DFT results

| Compound | Symmetry | Case | Functional | Remark | Result |
|---|---|---|---|---|---|
| tetragonal ZrOS | No. 129 | +1.5% biaxial (001) strain at constant perpendicular cell length | GGA-PBE | doubtful | static dielectric constant 26 |
| GeBi₂Te₄ | - | two-dimensional (2D) nanosheet, biaxial in-plane strain ε = -0.5% | PET-OMAD-S (machine-learned potential) | - | energy relative to the unstrained cell 0.322 meV/atom; mean in-plane stress, positive in tension -0.462 N/m |